Crystal; System; Theory; Remark; Result
amorphous Ga-Zn oxide (Ga:Zn = 1:1); O atom (bonded to 2 Ga and 1 Zn at 1.83 to 2.04 Å), defect-free, quenched sample 7; LAK on r²SCAN geometries; "such values missed their lab check; a learned potential made the glass"; quadrupole coupling C_Q of ¹⁷O 4.23 MHz
amorphous indium-zinc oxide (1:3 In:Zn); "O atom (bonded to 4 Zn; 2.89 Å from the defect) at an O vacancy holding two H (charge 0; as two H on metals; the missing O was bonded to 4 Zn; nearest metals Zn at 1.7 Å, Zn at 2.0 Å, Zn at 2.5 Å, Zn at 3.1 Å and Zn at 3.4 Å)"; HSE06 on r²SCAN geometries; "such values missed their lab check; a learned potential made the glass; includes a lasting rearrangement of the glass"; quadrupole coupling C_Q of ¹⁷O 1.82 MHz
amorphous gallium-zinc oxide (2:1 Ga:Zn); "O atom (bonded to 3 Ga; to 3 Ga and 1 Zn without the defect; 2.04 Å from the defect) at interstitial H (charge +1; as a hydroxyl; nearest metals Ga at 2.3 Å, Zn at 2.5 Å, Zn at 2.5 Å, Ga at 2.9 Å and Ga at 3.1 Å)"; HSE06 on r²SCAN geometries; "such values missed their lab check; a learned potential made the glass"; quadrupole coupling C_Q of ¹⁷O 4.69 MHz
amorphous phase of In-Ga-Zn-O with 1:1:2 cation stoichiometry; "O atom (bonded to 2 In and 2 Zn; 2.66 Å from the defect) at an O vacancy with one H 2.1 Å away (charge -1; as H on metal; the missing O was bonded to 1 Ga and 3 Zn; the metals nearest to the vacant site are Ga at 1.5 Å, Zn at 1.7 Å, Zn at 1.8 Å, Zn at 2.0 Å and Zn at 3.3 Å)"; HSE06 on r²SCAN geometries; "such values missed their lab check; a learned potential made the glass; it may ionize in a larger cell; metals trap two of the electrons, and in HSE06 such forms are almost never as stable as charge +1"; quadrupole coupling C_Q of ¹⁷O 1.67 MHz
amorphous indium-gallium oxide (2:1 In:Ga); "O atom (bonded to 2 In and 2 Ga; 2.55 Å from the defect) at an O vacancy (charge 0; the missing O was bonded to 2 In and 2 Ga; nearest metals In at 1.7 Å, Ga at 1.7 Å, In at 2.1 Å, Ga at 2.9 Å and Ga at 3.6 Å)"; r²SCAN; "such values missed their lab check; a learned potential made the glass; includes a lasting rearrangement of the glass"; "quadrupole coupling C_Q of ¹⁷O 0.73 MHz; field-gradient asymmetry η 0.48"
amorphous In-Ga-Zn oxide (In:Ga:Zn = 3:1:1); "O atom (bonded to 3 In and 1 Zn; 2.66 Å from the defect) at an O vacancy (charge +2; the missing O was bonded to 4 In; nearest metals In at 2.2 Å, In at 2.5 Å, In at 2.6 Å, In at 2.7 Å and In at 3.1 Å)"; HSE06 on r²SCAN geometries; "such values missed their lab check; a learned potential made the glass; the sign means little, as η is near 1"; quadrupole coupling C_Q of ¹⁷O -3.53 MHz
amorphous gallium-zinc oxide (5:1 Ga:Zn); "O atom (neighbours Ga at 1.85 Å (which has 5 O), Ga at 1.87 Å (4 O), Ga at 2.02 Å (5 O); 1.45 Å from the defect) at an O vacancy (charge +2; the missing O was bonded to 3 Ga; nearest metals Ga at 1.8 Å, Ga at 2.0 Å, Ga at 2.4 Å, Ga at 3.2 Å and Ga at 3.2 Å)"; r²SCAN; "such values missed their lab check; a learned potential made the glass"; "quadrupole coupling C_Q of ¹⁷O 5.90 MHz; field-gradient asymmetry η 0.17"
amorphous phase of In-Ga-Zn-O with 1:4:1 cation stoichiometry; O atom (bonded to 1 In, 2 Ga and 1 Zn at 1.97 to 2.31 Å), quenched structure 4, no defects; r²SCAN with semicore states; "such values missed their lab check; a learned potential made the glass"; quadrupole coupling C_Q of ¹⁷O 3.31 MHz